DFT results

Within PBE+D3(BJ), orthorhombic ordered Hf0.5Ti0.5GeO4 [Pmm2] (+2% uniaxial strain parallel to [010]) is found to have an electron band mass of 0.39 m_e.

trigonal MoTi4CAs4 [P3m1] was studied in PBE (remark: doubtful), where its V/N equals 16 Å3/atom.

Within LDA, hexagonal ordered WSe1.5Te0.5 [P-6m2] (ordered, space group P3m1, 15% unlike pairs) is found to have an electron band mass of 0.40 m_e.

Within r²SCAN, PdAs2 [Pa-3] is found to have a density of states within about 0.4 eV of the Fermi energy of 0.203 states/eV per atom.